Calculated properties

Within DFT (r2SCAN), a V_O^{0} center (4-fold site) in Sr2InSbO6 (space group C2/m, #12) (30-atom host supercell, chemical potentials taken from the elemental phases) is found to have a formation energy E_f of 4.13 eV.
Within r2SCAN+D3(BJ), a neutral As-on-P antisite (site 1 of 2) in In4Ga3P2As5 (space group R3m) (42-atom cell, from the pure elements) (remark: doubtful: it includes the strain energy of another functional's geometry) is found to have a formation energy E_f of -0.14 eV.
A V_Sc^{0} center (next to 1 Co, 4 Pd, 6 Sc and 3 Zn) in Sc4CoPd2Zn (space group R-3m, #166) (32-atom host supercell, chemical potentials taken from the elemental phases) was studied in r2SCAN+rVV10, where its formation energy E_f equals 2.28 eV.
Within PET-MAD-S 1.6 (machine-learned potential), a neutral Se vacancy (site 3 of 3) in Pb3Se2Te (space group P2/m) (24-atom cell, from the pure elements) is found to have a formation energy E_f of 2.46 eV.
A Pd_Mo^{0} center in Mg2MoPd9 (space group P4/mmm, #123) (48-atom host supercell, chemical potentials taken from the elemental phases) was studied in MACE-MPA-0 (machine-learned potential), where its formation energy E_f equals 0.13 eV.
A V_Nb^{0} center (site 1 of 4) in ordered Ta0.125Nb0.875As0.375P0.625 (space group C2, #5) (32-atom host supercell, chemical potentials taken from the elemental phases) was studied in DFT (r2SCAN), where its formation energy E_f equals 4.29 eV.
Within hybrid DFT (HSE06), a V_P^{0} center (4-fold site) in BaCu2P2 (space group P4/nmm, #129) (30-atom host supercell, chemical potentials taken from the elemental phases) (remark: doubtful: it includes the strain energy of another functional's geometry) is found to have a formation energy E_f of -0.03 eV.
A neutral Hf vacancy (4-fold site) in Hf3ZrS5Te3 (space group Pm) (24-atom cell, from the pure elements) was studied in r2SCAN+rVV10 (remark: doubtful: it includes the strain energy of another functional's geometry), where its formation energy E_f equals 5.88 eV.
A V_N^{0} center in Y4CNS2 (space group P-3m1, #164) (32-atom host supercell, chemical potentials taken from the elemental phases) was studied in PET-OMat-S (machine-learned potential), where its formation energy E_f equals 4.29 eV.
Within DFT (r2SCAN), a V_Al^{0} center in Ca2Rh3Al (space group R-3m, #166) (24-atom host supercell, chemical potentials taken from the elemental phases) is found to have a formation energy E_f of 3.21 eV.
A neutral V vacancy (site 4 of 5) in V11Mo (space group Immm) (24-atom cell, Mo-rich) was studied in DFT-LDA (remark: doubtful: it includes the strain energy of another functional's geometry), where its formation energy E_f equals 3.46 eV.
Within SevenNet-l3i5 (machine-learned potential), a V_Ho^{0} center in hexagonal HoH3O3 (28-atom host supercell, chemical potentials taken from the elemental phases) is found to have a formation energy E_f of 13.25 eV.
An O_i^{0} center in WMo2SnS8 (space group P3m1, #156) (36-atom host supercell, chemical potentials taken from the elemental phases) was studied in DFT (PBEsol) (remark: doubtful: it includes the strain energy of another functional's geometry), where its formation energy E_f equals -0.51 eV.
A S_Se^{0} center (next to 3 Pt) in Sn3PtS6Se2 (space group P3m1, #156) (36-atom host supercell, chemical potentials taken from the elemental phases) was studied in HSE06+D3(BJ) (remark: doubtful: it includes the strain energy of another functional's geometry), where its formation energy E_f equals -0.04 eV.
Within DFT (PBEsol), a Sn_Pb^{0} center (site 3 of 4) in Pb4Sn3S7 (space group Cm, #8) (42-atom host supercell, chemical potentials taken from the elemental phases) is found to have a formation energy E_f of 0.20 eV.
A V_In^{0} center (site 3 of 4) in In4Ga3As7 (space group P1, #1) (28-atom host supercell, chemical potentials taken from the elemental phases) was studied in hybrid DFT (HSE06) (remark: doubtful: it includes the strain energy of another functional's geometry), where its formation energy E_f equals 4.09 eV.
Within hybrid DFT (HSE06), a V_Si^{0} center (site 6 of 8) in ordered Si0.5Ge0.3125Sn0.1875 (space group P1, #1) (32-atom host supercell, chemical potentials taken from the elemental phases) (remark: doubtful: it includes the strain energy of another functional's geometry) is found to have a formation energy E_f of 1.45 eV.
A Hf_W^{0} center in HfTa2WSi2 (space group Fmm2, #42) (36-atom host supercell, chemical potentials taken from the elemental phases) was studied in DFT (PBEsol), where its formation energy E_f equals -0.94 eV.
Within DFT-LDA, a V_Ga^{0} center in GaAl5N6 (space group Amm2, #38) (48-atom host supercell, chemical potentials taken from the elemental phases) (remark: doubtful: it includes the strain energy of another functional's geometry) is found to have a formation energy E_f of 5.96 eV.
Within PET-OMat-S (machine-learned potential), a V_Fe^{0} center (site 1 of 4) in ScFe8Al3 (space group P3m1, #156) (36-atom host supercell, chemical potentials taken from the elemental phases) is found to have a formation energy E_f of 1.74 eV.
Within hybrid DFT (HSE06), a V_Zn^{0} center in SrZn3Ga2 (space group P6/mmm, #191) (36-atom host supercell, chemical potentials taken from the elemental phases) (remark: doubtful: it includes the strain energy of another functional's geometry) is found to have a formation energy E_f of 0.53 eV.
A V_Ba^{0} center (11-fold site) in Ba2TiSe4 (space group P21/m, #11) (28-atom host supercell, chemical potentials taken from the elemental phases) was studied in DFT (PBEsol) (remark: doubtful), where its formation energy E_f equals 6.62 eV.
A neutral Al vacancy (site 2 of 3) in Y2Pd3AgAl4 (space group P-4m2) (30-atom cell, from the pure elements) was studied in AM05 (remark: doubtful: it includes the strain energy of another functional's geometry), where its formation energy E_f equals 2.17 eV.
Within optB88-vdW, a V_Ti^{0} center in TiBr2I (space group Ama2, #40) (32-atom host supercell, chemical potentials taken from the elemental phases) (remark: doubtful: it includes the strain energy of another functional's geometry) is found to have a formation energy E_f of 2.13 eV.
Within r2SCAN+D3(BJ), a Sn_i^{0} center in CaSn2S5 (space group Pmmn, #59) (32-atom host supercell, chemical potentials taken from the elemental phases) is found to have a formation energy E_f of 0.11 eV.
Within DFT (r2SCAN), a V_Te^{0} center (3-fold site) in Nb2Te3 (space group P21/m, #11) (supercell of 30 atoms, under tellurium-rich conditions) is found to have a formation energy E_f of 2.83 eV.
A H_i^{0} center in YC (space group C2/m, #12) (supercell of 24 atoms, under carbon-rich conditions) was studied in optB88-vdW (remark: doubtful: it includes the strain energy of another functional's geometry), where its formation energy E_f equals -1.17 eV.
Within vdW-DF2, a Rh_In^{0} center in Mg6RhIn2 (space group P31m, #157) (54-atom host supercell, chemical potentials taken from the elemental phases) (remark: doubtful: it includes the strain energy of another functional's geometry) is found to have a formation energy E_f of -1.41 eV.
Within MACE-MPA-0 (machine-learned potential), a neutral Zn vacancy in TiNbPdZn (space group P4mm) (32-atom cell, from the pure elements) is found to have a formation energy E_f of 1.67 eV.
A V_N^{0} center (next to 1 Ta and 5 W) in ordered TaW1.5Mo0.5N3 (space group Cm, #8) (36-atom host supercell, chemical potentials taken from the elemental phases) was studied in DFT (PBEsol), where its formation energy E_f equals 0.59 eV.
A V_Cu^{0} center (site 1 of 3) in Au3Cu5 (space group Cmmm, #65) (supercell of 32 atoms, under copper-rich conditions) was studied in PET-MAD-S 1.6 (machine-learned potential), where its formation energy E_f equals 1.00 eV.
A Rh_S^{0} center (next to 1 Ir and 3 Rh) in IrRh5S8 (space group I-4m2, #119) (28-atom host supercell, chemical potentials taken from the elemental phases) was studied in optB88-vdW (remark: doubtful: it includes the strain energy of another functional's geometry), where its formation energy E_f equals 3.68 eV.